Simulation summary

| compound | space group | functional | result |
|---|---|---|---|
| Ta4RhCo2Se12 | C2/m | r2SCAN+rVV10 | Fermi-level density of states g(EF) in the presence of SOC 0.15 per eV per atom |
| Cu2TlK2Cl7 | I4/mmm | r2SCAN+rVV10 | Fermi-level density of states g(EF) in the presence of SOC 0.21 per eV per atom |
| Ir4NiCa2P3 | P-4m2 | r2SCAN | Fermi-level density of states g(EF) in the presence of SOC 0.51 per eV per atom; cohesive energy with SOC 5.25 eV atom⁻¹ |
| UTlRb2Te4 | P2/m | r2SCAN+rVV10 | Fermi-level density of states g(EF) in the presence of SOC 0.48 per eV per atom |
| Ir3Rh4Fe2 | C2/m | r2SCAN | Fermi-level density of states g(EF) in the presence of SOC 0.83 per eV per atom; cohesive energy with SOC 5.59 eV atom⁻¹ |
| NbCoPt2 | Pmmn | r2SCAN | Fermi-level density of states g(EF) in the presence of SOC 0.44 per eV per atom; cohesive energy with SOC 5.91 eV atom⁻¹ |
| TiTa3 | P4/mmm | r2SCAN | Fermi-level density of states g(EF) in the presence of SOC 1.31 per eV per atom; cohesive energy with SOC 6.75 eV atom⁻¹ |
| In4IrBa | Pmma | r2SCAN | Fermi-level density of states g(EF) in the presence of SOC 0.30 per eV per atom |